Relaxed structures from a DFT study of the gas-phase protolysis Co(EtCp)2 + HI → Co(EtCp)I + EtCpH; EtCpH: 1-ethylcyclopentadiene

They can include metastable forms and fragments. Learned potentials proposed many of the starting structures.

A free molecule (7 C, 1 Co, 9 H and 1 I atoms, quartet), relaxed in ωB97X-D3(BJ):
18
pbc="F F F"
Co 1.382 -0.183 1.082
C -0.999 -1.852 -1.088
H -1.832 -2.505 -1.39
H -0.401 -2.387 -0.332
H -0.36 -1.698 -1.972
C -1.52 -0.524 -0.536
H -2.134 -0.018 -1.302
H -2.19 -0.71 0.319
C -0.434 0.424 -0.095
C -0.399 1.149 1.13
H -1.159 1.1 1.911
C 0.798 1.921 1.171
H 1.108 2.583 1.981
C 1.515 1.674 -0.035
H 2.47 2.117 -0.318
C 0.757 0.747 -0.811
H 1.042 0.35 -1.785
I 2.355 -2.188 2.07

The products' complex (14 C, 1 Co, 19 H and 1 I atoms, doublet), relaxed in ωB97X-D3(BJ):
35
pbc="F F F"
Co -0.581 -1.128 1.011
C -2.914 -1.346 -1.888
H -3.668 -1.882 -2.486
H -2.015 -1.978 -1.827
H -2.654 -0.423 -2.432
C -3.446 -1.047 -0.489
H -4.361 -0.432 -0.553
H -3.733 -1.986 0.007
C -2.462 -0.333 0.397
C -1.443 0.555 0.012
H -1.197 0.86 -1.003
C -0.717 0.942 1.199
H 0.139 1.614 1.215
C -1.34 0.355 2.327
H -1.023 0.452 3.364
C -2.366 -0.494 1.832
H -2.997 -1.155 2.424
C 2.693 2.6 -1.639
H 3.173 3.588 -1.709
H 3.126 1.958 -2.422
H 1.622 2.729 -1.864
C 2.894 1.992 -0.254
H 3.973 1.915 -0.028
H 2.489 2.672 0.518
C 2.271 0.638 -0.07
C 2.358 -0.116 1.237
H 3.403 -0.427 1.426
C 1.515 -1.349 0.997
H 1.583 -2.244 1.617
C 1.099 -1.341 -0.326
H 0.738 -2.209 -0.88
C 1.559 -0.087 -0.957
H 1.334 0.193 -1.987
I -1.106 -3.572 1.123
H 2.054 0.486 2.108

An intermediate (14 C, 1 Co, 19 H and 1 I atoms, doublet), relaxed in ωB97X-D3(BJ):
35
pbc="F F F"
Co -0.096 0.62 0.262
C -3.118 -0.335 -1.418
H -3.962 -0.814 -1.937
H -3.306 0.752 -1.402
H -2.215 -0.535 -2.013
C -2.958 -0.915 -0.014
H -3.92 -0.867 0.526
H -2.674 -1.975 -0.096
C -1.931 -0.22 0.84
C -0.861 -0.825 1.544
H -0.584 -1.878 1.468
C -0.173 0.2 2.283
H 0.71 0.045 2.902
C -0.834 1.439 2.074
H -0.551 2.406 2.488
C -1.873 1.191 1.13
H -2.541 1.944 0.71
C 3.467 -0.826 1.016
H 2.815 -0.626 1.881
H 4.057 -1.724 1.248
H 4.169 0.018 0.916
C 2.647 -1.045 -0.25
H 3.309 -1.252 -1.11
H 2.001 -1.94 -0.179
C 1.771 0.1 -0.64
C 0.79 0.011 -1.784
H 1.292 -0.125 -2.759
C 0.052 1.322 -1.671
H -0.795 1.607 -2.294
C 0.734 2.167 -0.796
H 0.486 3.208 -0.582
C 1.779 1.405 -0.142
H 2.425 1.781 0.651
I -0.274 -3.393 -1.168
H 0.162 -0.919 -1.687
